{"formula": "gadolinium scandate (GdScO3)", "sg": "P6_3/mmc", "xc": "r²SCAN", "remark": "has imaginary modes", "most imaginary phonon frequency [cm-1]": -69, "highest phonon frequency [cm-1]": 696}
{"formula": "Ba3Zn5In2O11", "sg": "F-43m", "xc": "r²SCAN", "static dielectric constant": 14.6}
{"formula": "LiU3O8", "sg": "Amm2", "case": "T = 300 K", "xc": "r2SCAN+U", "frequency below which heat is carried (50%) [cm-1]": 64, "frequency below which heat is carried (90%) [cm-1]": 159}
{"formula": "Eu(OH)Br", "sg": "C2/m", "xc": "r²SCAN", "rms displacement at 298 K (Eu, a) [Å]": 0.141, "rms displacement at 298 K (Eu, b) [Å]": 0.114, "rms displacement at 298 K (Eu, c) [Å]": 0.128, "rms displacement at 298 K (O, a) [Å]": 0.133, "rms displacement at 298 K (O, b) [Å]": 0.119, "rms displacement at 298 K (O, c) [Å]": 0.148}
{"formula": "Ba3Nb2O7", "sg": "I4/mmm", "xc": "r²SCAN", "electron phonon coupling lambda": 0.20, "three lowest branches share of lambda [%]": 7, "superconducting temperature [K]": 0.00, "superconducting temperature anisotropic [K]": 0.00, "Sommerfeld coefficient with phonon enhancement [mJ/(K² mol of formula units)]": 7.6, "states of both spins at Fermi level [per eV per atom]": 0.22}
{"formula": "strontium magnesium pyrophosphate (SrMgP2O7)", "sg": "P2_1/c", "case": "conduction electrons", "xc": "r2SCAN with spin–orbit coupling", "Seebeck coefficient at 300 K (doping 1e+18 per cm³) [μV/K]": -402, "Seebeck coefficient at 300 K (doping 1e+19 per cm³) [μV/K]": -211, "Seebeck coefficient at 300 K (doping 1e+20 per cm³) [μV/K]": -68}
{"formula": "vacancy-ordered double perovskite Cs2SnCl6", "sg": "Fm-3m", "xc": "r2SCAN+rVV10", "isochoric specific heat at 298 K [J/(g K)]": 0.357}
{"formula": "LaGe", "sg": "Cmcm", "xc": "r²SCAN", "superconducting temperature at other mu star (0.10) [K]": 1.4, "superconducting temperature at other mu star (0.16) [K]": 0.36}
{"formula": "BiCoIrO6", "sg": "P42nm", "xc": "r2SCAN+U", "energy above hull [meV/atom]": 23, "density [g/cm³]": 8.72, "formation energy with spin-orbit coupling [eV/atom]": -1.040}
{"formula": "CuAlGeTe4", "sg": "I-4", "case": "holes", "xc": "r2SCAN with spin–orbit coupling", "remark": "The undoped crystal's own electrons and holes change the coefficient by 10 μV/K or more up to 10¹⁸ per cm³ at 300 K, up to 10¹⁹ at 600 K and up to 10²⁰ at 900 K, and the second set's often at heavier doping and lower temperature too. Those values hang on the gap, and on giving electrons and holes the same relaxation time. r2SCAN usually makes a gap too narrow. HSE06 gives these bands a gap of 0.56 eV", "Seebeck coefficient at 600 K (doping 1e+18 per cm³) [μV/K]": 42, "Seebeck coefficient at 600 K (doping 1e+19 per cm³) [μV/K]": 221, "Seebeck coefficient at 600 K (doping 1e+20 per cm³) [μV/K]": 187, "Seebeck coefficient at 600 K (doping 1e+21 per cm³) [μV/K]": 83}
{"formula": "barium hydroxybromide (Ba(OH)Br)", "sg": "Pnma", "xc": "r²SCAN", "rms displacement along one axis at 298 K (Ba) [Å]": 0.139, "rms displacement along one axis at 298 K (O) [Å]": 0.142, "rms displacement along one axis at 298 K (H) [Å]": 0.252, "rms displacement along one axis at 298 K (Br) [Å]": 0.150}
{"formula": "SrFe(PO4)F2", "sg": "P2_1/c", "xc": "r2SCAN+U", "rms displacement along one axis at 0 K (Sr) [Å]": 0.046, "rms displacement along one axis at 0 K (Fe) [Å]": 0.039, "rms displacement along one axis at 0 K (P) [Å]": 0.040, "rms displacement along one axis at 0 K (O) [Å]": 0.060, "rms displacement along one axis at 0 K (F) [Å]": 0.061}
{"formula": "Mg3Cu2Zn2P4", "sg": "P-3m1", "xc": "r2SCAN with spin–orbit coupling", "remark": "The undoped crystal's own electrons and holes change the coefficient by 10 μV/K or more up to 10²⁰ per cm³ at 300 K, up to 10²⁰ at 600 K and up to 10²⁰ at 900 K, and the second set's often at heavier doping and lower temperature too. Those values, of which some even have their sign reversed, hang on the overlap, and on giving electrons and holes the same relaxation time. r2SCAN can close a real gap. HSE06 gives these bands a gap of 0.13 eV", "undoped Seebeck coefficient (a, 300 K) [μV/K]": 16, "undoped Seebeck coefficient (a, 600 K) [μV/K]": 23, "undoped Seebeck coefficient (a, 900 K) [μV/K]": 27, "undoped Seebeck coefficient (c, 300 K) [μV/K]": -132, "undoped Seebeck coefficient (c, 600 K) [μV/K]": -183, "undoped Seebeck coefficient (c, 900 K) [μV/K]": -203}
{"formula": "Cs2VO(P2O7)", "sg": "Pnma", "xc": "r2SCAN+U", "isochoric specific heat at 298 K [J/(g K)]": 0.444}
{"formula": "scheelite-type yttrium arsenate", "xc": "r²SCAN", "vibrational free energy (50 K) [meV/atom]": 75, "vibrational free energy (100 K) [meV/atom]": 74, "vibrational free energy (200 K) [meV/atom]": 67, "vibrational free energy (298 K) [meV/atom]": 52, "vibrational free energy (600 K) [meV/atom]": -26, "vibrational free energy (1000 K) [meV/atom]": -184}
{"formula": "Ba3In2O5Cl2", "sg": "I4/mmm", "xc": "r²SCAN", "remark": "without LO-TO splitting", "highest zone-center phonon [cm-1]": 707}